Simulation summary

Within HSE06, Ta3Be2 (space group P4/mbm) (remark: not checked against measurements) is found to have a Fermi surface area summed over both spins of 31.8 Å⁻², a mean Fermi velocity of 5.37 ×10⁵ m/s and a density of states at the Fermi level of 0.558 states/(eV atom). Within optB88-vdW//rev-vdW-DF2, the reaction TiCp(NH)Cl3* → TiCpCl3* + NH* on N/Ti-terminated TiN(100) (remark: the same calculation in rev-vdW-DF2 missed its lab check) is found to have an activation barrier from the adsorbed reactant of 2.23 eV. Within HSE06 on r²SCAN geometries, 3C-SiC:Bi (F-43m, [Bi] = 3.0×10²¹ cm⁻³, 6.25% of Si sites) (without spin-orbit coupling, periodic arrangement of neutral dopant atoms, undoped bulk r2SCAN cell dimensions) (remark: not checked against measurements) is found to have a Fermi level above the conduction band edge of 0.956 eV. gaseous HfCl3(OH) (name: trichloro(hydroxo)hafnium) was studied in binary-encounter-Bethe (BEB) theory on Hartree-Fock orbitals with an ωB97M-V threshold (remark: not checked against measurements; Hartree-Fock's electronic state may differ from DFT's), where its total electron-impact ionization cross section at 12 eV equals 0.0359 Å², its total electron-impact ionization cross section at 15 eV equals 1.21 Å², its total electron-impact ionization cross section at 20 eV equals 4.72 Å², its total electron-impact ionization cross section at 30 eV equals 9.33 Å², its total electron-impact ionization cross section at 50 eV equals 13.1 Å² and its total electron-impact ionization cross section at 70 eV equals 14.0 Å².